First-principles data

We ran r²SCAN+rVV10 on Ni6HgIn5 (Pmmm) and found that its mass per unit volume is 9.26 g cm⁻³, its decomposition energy ΔE_d (compound minus competing phases) is 34 meV per atom, its atomisation energy per atom is 3.77 eV/atom and its Fermi-level density of states is 0.45 per eV per atom.

We ran r2SCAN on PbMgLi (P6̄2m, no. 189) and found that its mass per unit volume is 5.75 g cm⁻³, its decomposition energy ΔE_d (compound minus competing phases) is 9 meV per atom, its atomisation energy per atom is 2.31 eV/atom and its Fermi-level density of states is 0.21 per eV per atom.

We ran r2SCAN on CoPdBe2 (P4/mmm) and found that its mass per unit volume is 7.80 g cm⁻³, its decomposition energy ΔE_d (compound minus competing phases) is 1 meV per atom, its atomisation energy per atom is 4.50 eV/atom and its Fermi-level density of states is 0.28 per eV per atom.

When Cu₂OF₃ (R3̄, no. 148) is calculated with r2SCAN, the mass per unit volume is 5.18 g cm⁻³ and the atomisation energy per atom is 3.59 eV/atom.